MgGa2 (space group Pbam), r2SCAN structure, axes c < a < b; LAK; product ρλ of resistivity and mean free path (constant mean free path, along a): 19.0 ×10⁻¹⁶ Ω m²; product ρλ of resistivity and mean free path (constant mean free path, along b): 32.0 ×10⁻¹⁶ Ω m²; product ρλ of resistivity and mean free path (constant mean free path, along c): 12.0 ×10⁻¹⁶ Ω m²; product ρλ of resistivity and mean free path (constant mean free path, from the conductivity's mean over directions): 18.0 ×10⁻¹⁶ Ω m²
MgPd5P (space group P4/mmm, tetragonal), r²SCAN geometry; PBEsol; product ρλ of resistivity and mean free path (constant mean free path, along a): 21.4 ×10⁻¹⁶ Ω m²; product ρλ of resistivity and mean free path (constant mean free path, along c): 13.9 ×10⁻¹⁶ Ω m²; product ρλ of resistivity and mean free path (constant mean free path, from the conductivity's mean over directions): 18.1 ×10⁻¹⁶ Ω m²